Computed values

Q: What does rev-vdW-DF2 give for a neutral O interstitial in WTaTe4 (P-6m2) (24-atom cell)?
A: The average DOS within approximately ±0.4 eV of the Fermi level is 0.434 states/eV per atom.

Q: What does PBEsol+D3 give for the (100) facet of In$_{2}$GaAs$_{3}$ (I-4m2) (4.2 Å thick film)?
A: The CBM depth below vacuum is 3.69 eV.

Q: What does PBEsol give for a substitutional N impurity at the O site (site 2 of 6) in ordered Ga$_{2}$Sn$_{0.5}$Si$_{0.5}$O$_{5}$ (Amm2) (dopant: N, 3.33%)?
A: The M$_{tot}$ per cell is 1 μB and the largest local spin magnetic moment μ$_{spin}$ is 0.547 μB.

Task: estimate the r2SCAN result for a substitutional S impurity at the N site (site 2 of 4) in Zr$_{8}$CN$_{7}$ (P-1) (1/14 substitution).
Answer: average DOS within approximately ±0.4 eV of the Fermi level 0.290 states/eV per atom